formula & system & theory & remark & result \\
\hline
amorphous indium gallium oxide with an atomic In:Ga ratio of 1:2 & O atom (bonded to 3 Ga; 3.45 Å from the defect) at an O vacancy (charge 0; the missing O was bonded to 3 In and 1 Ga; nearest metals Ga at 1.8 Å, In at 2.0 Å, In at 2.0 Å, In at 2.8 Å and In at 3.6 Å) & HSE06 on r2SCAN geometries & such values missed their lab check; a learned potential made the glass & ¹⁷O QCC (C_Q) 4.91 MHz \\
step from cyclo[C(CH2O)CHCHCHCH]* and O* (initial state) to cyclo[C(CHO)CHCHCHCH]* and OH* (final state) on the Pt(111) facet & - & rev-vdW-DF2 & this method missed its lab check & activation barrier with respect to the separately adsorbed reactants 1.18 eV \\